Simulation summary

[HSE06] O vacancy with added H near the interface of Hf0.5Zr0.5O2/SiO2 on Si(001), 0.1 Å on the Hf0.5Zr0.5O2 side of interface 2, the first interface of SiO2 with Hf0.5Zr0.5O2 (remark: one site in one model; the passivant doesn't stay bonded at the defect; its depth differs with its charge): spin-only total magnetic moment of the supercell, charge state 0 = 1 Bohr magnetons, d(H–O), shortest bond of the H atom, q = 0 = 0.967 Å, intrinsic atomic orbital charge, H atom, q = 0 = 0.43 e, maximum Hirshfeld spin moment on a single atom (Zr), charge state 0 = 0.35 Bohr magnetons
[r²SCAN] amorphous Ga-Zn-O with Ga:Zn = 1:1, Zn atom (bonded to 4 O; 3.06 Å from the defect) at interstitial H (charge -1; as a hydroxyl; nearest metals Zn at 2.5 Å, Ga at 2.5 Å, Zn at 2.5 Å, Ga at 2.6 Å and Ga at 3.0 Å) (remark: such values missed their lab check; a learned potential made the glass; metals trap two of the electrons; includes a lasting rearrangement of the glass): ⁶⁷Zn C_Q = -4.6 MHz, quadrupolar asymmetry parameter ηQ = 0.73